Computed values

compound	system	theory	remark	activation energy of the defect's diffusivity (charge +1, 100 to 400 °C) [eV]	log10 of the diffusivity's Arrhenius prefactor in cm²/s (charge +1, 100 to 400 °C)
H at an interstitial site in low-density amorphous InGaZnO4, ρ = 5.24 g cm⁻³	sample #8, 168 atoms	HSE06 (relaxed in HSE06) + transition-state theory with r2SCAN prefactors	a learned potential made the glass; the activation energy is too high, to judge by measurements	1.53	-1.9